{"formula": "Hg2STe", "sg": "P-4m2", "case": "+1% uniaxial strain along [001]", "xc": "PBE+D4+SOC", "strain energy per atom [meV per atom]": 0.199, "applied uniaxial stress (σ > 0 for tension) [GPa]": 0.212}
{"formula": "ordered AlAs0.5Sb0.5", "sg": "P-4m2", "case": "at the lattice parameters of Ga2AsSb", "xc": "DFT (PBEsol)", "min. optical phonon freq. at Γ (imag. as negative) [cm⁻¹]": 72.83}
{"formula": "MgCuO2", "sg": "P-6m2", "case": "under biaxial strain of +2% in the (0001) plane, other dimensions fixed", "xc": "DFT (PBEsol)", "electronic DOS in a window of about ±0.2 eV centered on the Fermi energy [states/eV per atom]": 0.461, "average electron speed at the Fermi level [10⁵ m/s]": 2.755}
{"formula": "ordered Hf0.5Ti0.5Br2.5Cl1.5", "sg": "P1", "xc": "HSEsol", "calculated lowest direct band-gap energy E_dir [eV]": 2.857}